Calculated properties

Within DFT-r2SCAN, the (1 0 0) surface plane of calcium zirconium oxide Ca2Zr3O8 [C2/m, No. 12] (film thickness 15.7 Å) is found to have a surface energy of 0.81 J/m^2.

A (110) film of Au4Si (about 8 Å thick, with Cu for the outermost Au) was studied in MS-PBEl, where its valence band maximum below the vacuum level equals 4.72 eV.

The W_Ta defect in TaCo2 intermetallic [Fd-3m, No. 227] (on 1 of 8 sublattice sites) was studied in DFT-r2SCAN (remark: doubtful), where its net spin magnetization integrated over the cell equals 25.77 Bohr magnetons.

Within HISS, a sheet of Ta2WMoO11 [R3m] (1 layer) is found to have an average electron effective mass of 0.62 m_e.

As2GaIn5Sb4 [P1, No. 1] was studied in DFT-HSE06, where its calculated energy gap between occupied and unoccupied states equals 0.000 eV.

The neutral Li_i defect in ordered Mg0.5Hg0.5SnTe2 [P2/m, No. 10] (32-atom supercell) was studied in HSEsol, where its DOS within ~0.4 eV of EF equals 0.219 states/eV per atom.

A neutral Te vacancy in HfTiSe2Te2 [P-3m1] (54-atom cell, from the pure elements) was studied in r²SCAN+D3(BJ), where its defect formation enthalpy ΔHf equals 2.92 eV.

Within DFT-r2SCAN, double perovskite Cl6Cs2NaYb is found to have a DOS within ~0.4 eV of EF of 1.681 states/eV per atom.